## orthorhombic TaWSi4 (space group Cmmm), (0 1 0) facet, 8.0-Å-thick slab
DFT-PBE results
WF: 4.2 eV

## trigonal AuCuSb2 (space group P-3m1), (10-10) facet, 7.4-Å-thick slab
DFT-PBEsol results
WF: 4.4 eV

## Ta2As3P (space group Cm), (010) surface, 5.0 Å film
DFT-PBEsol results
WF: 4.5 eV

## monoclinic diyttrium trichloride (Y2Cl3) (space group C2/m), (0 1 0) facet, 5.8-Å-thick slab
DFT-PBE results
WF: 3.0 eV

## rammelsbergite (NiAs2) (space group Pnnm), (010) surface, 8.6 Å film
DFT-PBE results
WF: 4.7 eV

## tetragonal CoPdGe (space group P4/nmm), (1 0 0) facet, 8.9-Å-thick slab
DFT-PBEsol results
WF: 4.7 eV

## MnP-type chromium monophosphide, (0 0 1) facet, 8.8-Å-thick slab
DFT (LDA) results
remark: doubtful
WF: 5.0 eV

## monoclinic niobium diarsenide (NbAs2) (space group C2/m), (1 0 0) facet, 16.3-Å-thick slab
DFT-PBEsol results
WF: 4.7 eV

## Ti2Zn, (001)-oriented film, thickness of about 11 Å, with substitution of the outermost Ti by Zr
DFT (LDA) results
WF: 4.4 eV

## orthorhombic vanadium(III) oxide chloride (VOCl) (space group Pmmn), ultrathin sheet, 1L
rev-vdW-DF2 results
WF: 5.4 eV

## orthorhombic TaMo (space group Cmmm), (1 0 0) facet, 9.6-Å-thick slab
DFT-PBE results
WF: 3.9 eV

## trigonal TiTa2 (space group P-3m1), (0001) facet, 8.5-Å-thick slab
DFT-PBEsol results
WF: 3.7 eV

## alpha-molybdenum digermanide, (1 0 0) facet, 6.3-Å-thick slab
DFT-PBE results
WF: 4.7 eV

## rhombohedral PtTe (space group R-3m), ultrathin sheet, N = 2 layers
DFT-r2SCAN results
WF: 4.8 eV

## InSe, Pb substituting for In in a sheet, 1 in 18
PBE+D3 results
WF: 4.8 eV

## SbGaSe2Te (space group C2/m), sheet, 1 layer
DFT (LDA) results
WF: 5.4 eV